Calculated properties

r²SCAN+D4 run on rhombohedral MgZn6S7 [R3m], N_S (site 7 of 7), on 1 of 21 sublattice sites (remark: doubtful: the moment doesn't fit the electron count, so bands are partly filled on this k-mesh) finished: total magnetic moment per cell = 0.582 μB, max. atomic spin moment ms = 0.199 μB
r²SCAN+SOC run on (100) monoclinic V3PtN surface [C2/m], film 13.2 angstroms in thickness finished: work function = 4.9 eV
r²SCAN run on (110) orthorhombic ScAg2Zn surface [Cmcm], film 10.2 angstroms in thickness finished: surface energy per unit area = 1.1 J m⁻²
HSE run on rhombohedral ZnInAsSe [R3m] finished: V/N = 26 Å3/atom
GGA-PBEsol run on tetragonal Mg7ScRh2Ag6 [I4mm] finished: E_form = -0.4 eV/atom
r²SCAN run on rhombohedral IrPt3Sb8 [R-3] finished: V/N = 23 Å3/atom
MS-B86bl run on Au3Ag3Ga [P63/m], (10-11) surface, 7.6 Å film finished: work function = 4.5 eV
r²SCAN+SOC run on tetragonal NbPt6In [P4/mmm], Ta_Nb, on 1 of 4 sublattice sites (remark: doubtful: it includes the strain energy of another functional's geometry) finished: energy of substitution = -0.3 eV
GGA-PBEsol run on tetragonal KNaTlPO4 [I-4] (remark: doubtful) finished: hole eff. mass (directional harmonic avg.) = 1.300 m_0
GGA-PBEsol run on orthorhombic HfZr2Ni3Ga3 [Amm2] finished: V/N = 15 Å3/atom
BEEF-vdW run on hexagonal Sc3ZnGa3Ge2 [P-62m] finished: calculated band-gap energy = 0.0 eV
HISS+SOC run on (11-20) rhombohedral BaAgZn2 surface [R-3m], film 6.7 angstroms in thickness finished: near-Fermi-level density of states (DOS, window half-width ≈ 0.2 eV) = 0.521 states/eV per atom